Simulation summary

formula	space group	system	method	remark	result
W	#223	Ga_W center (14-fold site), site fraction 1/32	r2SCAN	-	D(E) averaged from about 0.4 eV below to about 0.4 eV above EF 0.415 states/eV per atom
Pt7Cu	Fm-3m	Zn substituting for Cu, 1 in 4	r2SCAN	-	D(E) averaged from about 0.4 eV below to about 0.4 eV above EF 1.059 states/eV per atom
Y2Rh3Au	R-3m	neutral Y-on-Rh antisite, 24-atom cell	v2-sregTM	-	D(E) averaged from about 0.4 eV below to about 0.4 eV above EF 0.783 states/eV per atom
Hf5Si4	P63/mcm	As substituting for Si (8-fold site), 6.25% As	r2SCAN	-	D(E) averaged from about 0.4 eV below to about 0.4 eV above EF 0.374 states/eV per atom
Ca3Pt2Rh2Ge4	#71	neutral Va_Pt center, 33 atoms per supercell	HSE12s	-	D(E) averaged from about 0.4 eV below to about 0.4 eV above EF 0.327 states/eV per atom
LaY2B6	R-3m	-	AM05	-	D(E) averaged from about 0.4 eV below to about 0.4 eV above EF 0.415 states/eV per atom
TiNbCSn	P-6m2	Ga substituting for Sn (next to 6 Nb and 6 Sn), 1 in 8	TPSS	-	D(E) averaged from about 0.4 eV below to about 0.4 eV above EF 0.496 states/eV per atom
TiMo5Al2	#166	Ga_Al center, site fraction 1/8	r2SCAN-L	-	D(E) averaged from about 0.4 eV below to about 0.4 eV above EF 1.131 states/eV per atom
Ti6Ga2C	#225	Zn_Ga center, site fraction 1/8	HISS	-	D(E) averaged from about 0.4 eV below to about 0.4 eV above EF 0.361 states/eV per atom; DOS spin polarization near EF 2.18 %; net spin magnetic moment per cell 27.63 μB; maximum local spin moment 0.799 μB
Sr4YSe5	#87	neutral Va_Sr center, 30 atoms per supercell	HSE06	-	D(E) averaged from about 0.4 eV below to about 0.4 eV above EF 0.164 states/eV per atom
TaS2	#166	Mo_Ta center, site fraction 1/8	GAM	-	D(E) averaged from about 0.4 eV below to about 0.4 eV above EF 0.487 states/eV per atom
V6SiC3	#11	In_Si center, site fraction 1/4	OFR2	-	D(E) averaged from about 0.4 eV below to about 0.4 eV above EF 0.670 states/eV per atom
Sr2TaRuO6	#225	-	r2SCAN	-	D(E) averaged from about 0.4 eV below to about 0.4 eV above EF 0.286 states/eV per atom; DOS spin polarization near EF -81.22 %; maximum local spin moment 0.779 μB
AlB2-type YB2	#191	Ca_Y center, site fraction 1/8	TM	-	D(E) averaged from about 0.4 eV below to about 0.4 eV above EF 0.329 states/eV per atom
Ti10ZnSb5	#5	neutral Ti_Sb center (next to 10 Ti), 32 atoms per supercell	MGGAC	doubtful: the average over energy may be far from the value at the Fermi level itself, and can even change the other way	D(E) averaged from about 0.4 eV below to about 0.4 eV above EF 0.835 states/eV per atom
Sr4PdZn3	#25	-	r2SCAN+SOC	-	D(E) averaged from about 0.4 eV below to about 0.4 eV above EF 0.664 states/eV per atom
LaGa3	C2/m	Sn substituting for Ga (site 3 of 3), 1 in 24	PBEsol	-	D(E) averaged from about 0.4 eV below to about 0.4 eV above EF 0.327 states/eV per atom
TiTaAl2	#123	neutral Va_Ta center, 32 atoms per supercell	HSE12s	-	D(E) averaged from about 0.4 eV below to about 0.4 eV above EF 0.478 states/eV per atom
TaPtTe5	P21/m	neutral Te vacancy (2-fold site), 28-atom cell	r2SCAN	-	D(E) averaged from about 0.4 eV below to about 0.4 eV above EF 0.325 states/eV per atom
Ta2Pd9Te	#123	neutral Pd_Ta center, 24 atoms per supercell	r2SCAN	doubtful	D(E) averaged from about 0.4 eV below to about 0.4 eV above EF 0.437 states/eV per atom
Y4AsP2	#11	-	TASK	-	D(E) averaged from about 0.4 eV below to about 0.4 eV above EF 0.448 states/eV per atom
Mg2B	#12	S_B center, site fraction 1/18	HISS	-	D(E) averaged from about 0.4 eV below to about 0.4 eV above EF 0.248 states/eV per atom
orthorhombic RuB2	-	Ti_Ru center, site fraction 1/8	BEEF-vdW	-	D(E) averaged from about 0.4 eV below to about 0.4 eV above EF 0.244 states/eV per atom
Pt6Ge3Si	#12	neutral Ge_Pt center (next to 3 Ge, 5 Pt and 2 Si), 30 atoms per supercell	LDA	-	D(E) averaged from about 0.4 eV below to about 0.4 eV above EF 0.348 states/eV per atom